Calculated properties

| Crystal | Symmetry | Method | Result |
|---|---|---|---|
| HfMn₂Pt₉ | P3̄m1 | PET-OMat-S (machine-learned potential) | stiffness matrix element C44 66.70 GPa; ν (Hill average) 0.338; speed of sound (longitudinal, polycrystalline) 4.106 km/s; polycrystalline shear wave velocity 2.032 km/s; Debye temperature (elastic) 271.9 K |
| Na2InAlSe2S2 | C2 | PBEsol | electron band mass 0.26 m_0 |